Computed values

Within r2SCAN meta-GGA, Ho2CoGe2 [C2/m] is found to have a second-order elastic constant C11 of 175 GPa, a second-order elastic constant C12 of 66.2 GPa, a second-order elastic constant C13 of 45.4 GPa, a second-order elastic constant C22 of 193 GPa, a second-order elastic constant C23 of 58.0 GPa and a second-order elastic constant C33 of 187 GPa.
Within r2SCAN meta-GGA, V2Ni5Ru [Pbam] is found to have a Vzz(V) of -0.44 ×10²¹ V/m², an EFG asymmetry parameter η at the V site of 0.91, a modulus of the vanadium nuclear quadrupole coupling e²Qq/h of 0.549 MHz, a V NQR frequency ν_NQR (highest line) of 0.107 MHz, a Vzz(Ru) of -6.73 ×10²¹ V/m² and an EFG asymmetry parameter η at the Ru site of 0.15.
Within r²SCAN+U, FrFe(SeO4)2 [R-3] is found to have a net magnetic moment μ of 0.00 μB/atom.
Within r2SCAN meta-GGA, La2Mg3Ag2 [C2/m] is found to have a ΔEf of -0.24 eV per atom.
Within r2SCAN meta-GGA, Hf3Fe2Ni [P4/mmm] is found to have a saturation magnetization of 0.18 T and a spin polarization of the density of states at the Fermi level of 29 %.
Within r2SCAN meta-GGA, Sr3Zn4 [Immm] is found to have a shear modulus of 10.2 GPa, a modulus of elasticity in tension of 27.5 GPa, a Poisson's ratio σ of 0.34, a crystal density of 4.33 g cm⁻³, a bulk modulus B of 28.6 GPa and a universal anisotropy index A^U of 1.0.
Within r2SCAN meta-GGA, Sc2MgZn2 [P4/mbm] is found to have a worst-axis resistivity scaling figure of merit ρ0 × λ of 28.8 ×10⁻¹⁶ Ω m².
Pd7Sn3 [C2/m] was studied in r2SCAN meta-GGA, where its mean atomic volume equals 16.5 Å3/atom.
Within r2SCAN meta-GGA, Ag6ZnAl5 [C2/m] is found to have a width of the hyperbolic region of 0.00 eV and an average interband ε₂ between 800 and 2500 nm of 35.
RhPd2Pt8 [C2/m] was studied in r2SCAN meta-GGA, where its shortest Rh–Pt bond length equals 2.74 angstrom, its closest Pt–Pt contact distance equals 2.75 angstrom and its closest Pd–Pd contact distance equals 2.77 angstrom.
V3GeC2 [P6_3/mmc] was studied in r2SCAN meta-GGA, where its number of electrons in occupied 2p states per C atom equals 3.3 and its occupied C 2p band centre relative to EF equals -4.74 eV.
Ti5Pt6Zn [Immm] was studied in r2SCAN meta-GGA, where its bulk modulus K equals 207 GPa.